Computed values

AlB2-type VB2 in P6/mmm, Cl substituting for B, 1 in 16 / LDA (remark: doubtful: it includes the strain energy of another functional's geometry) / substitutional energy 8.57 eV
LaYS2(11-20) in #166, 7.9 Å thick film / PBEsol / surface energy γ 1.18 J m⁻²
manganese aluminum in #123 / BLYP / mean density of states in a window of roughly ±0.4 eV centred on EF 0.603 states/eV per atom / DOS spin polarization near EF -39.26 % / largest on-site spin moment 2.210 μB [experiment: MnAl (τ, P4/mmm): ordered moment = 1.94 μB (for Mn)]
TiNi2Si6 in #164, point defect Hf_Ti, 1 of 4 replaced / r²SCAN / unit-cell parameter a 3.705 Å / lattice constant c 10.76 Å / ⟨dNN⟩ (dopant site, 8-fold coordination) 2.700 Å / atomic volume change ΔΩ/Ω0 0.999 %
Y3CuO in Cmcm, (100) surface, 3.6 Å film / r²SCAN / mean density of states in a window of roughly ±0.4 eV centred on EF 0.749 states/eV per atom
Mo2Ni11PdZn2 in #139 / r²SCAN / mean density of states in a window of roughly ±0.4 eV centred on EF 0.714 states/eV per atom / alloy formation enthalpy from the P4/mmm parent compounds MoPd6Zn and MoNi6Zn 46.51 meV/atom
Mg5Pd4Sn in P4/mmm, In substituting for Mg (site 3 of 3), 1 in 20 / r²SCAN / unit-cell parameter a 3.138 Å / lattice constant c 17.72 Å / ⟨dNN⟩ (dopant site, 4-fold coordination) 2.740 Å / atomic volume change ΔΩ/Ω0 0.890 %
CdSn2O2Br2 in #12, 2D sheet, layer count 1 / LDA / conduction band minimum below the vacuum level 3.71 eV
InGaAs2 in #38, point defect Se_As (next to 1 As and 5 In), 1 of 24 replaced / HSE06 (remark: doubtful: the cells may differ in a second way, such as a distortion that only some of them made, so their differences needn't come from the stated change) / substitutional energy -0.71 eV
Ba4Ga3Ge in #25, point defect V_Ba⁰ (next to 8 Ba, 5 Ga and 2 Ge), calculated in a cell of 32 atoms / r²SCAN / mean density of states in a window of roughly ±0.4 eV centred on EF 0.769 states/eV per atom
NaLi3H4Se4 in #3 / r²SCAN / isotropic aggregate VS 1.509 km/s / ΘD (elastic) 186.6 K
Pd3NiSe6 in #146, point defect V_Pd⁰ (site 3 of 3), calculated in a cell of 30 atoms / optB88-vdW / mean density of states in a window of roughly ±0.4 eV centred on EF 0.569 states/eV per atom